First-principles data

| crystal | system | functional | remark | infrared band strength per cell for out-of-plane polarisation [km/mol] |
|---|---|---|---|---|
| clean Si(001)-(2×1) surface | band of the bend of SiH bonded to three Si (2 modes per cell) at the reacting site after the step Ge2H6(g) → Ge2H5* + H* (at neighbouring atoms of two dimers in one row (bare Si and bare Si)), 2.4 nm² cell | GGA-PBEsol | not checked against measurements; the product may have lower forms | 0.6 |
| (101) surface of α-cristobalite SiO2 with 4.9 Q³ silanols/nm² | band of the C-C stretch of CH bonded to two C (mixed with the skeletal bend at CH bonded to two C; bend of CH bonded to two C; the 4th highest in wavenumber of 4 such; one mode per cell) at the reacting site after the step O-H* + SiPh(OMe)3 → O-SiPh(OMe)2* + MeOH, 1.6 nm² cell | rev-vdW-DF2 | not checked against measurements; the product may have lower forms | 0.2 |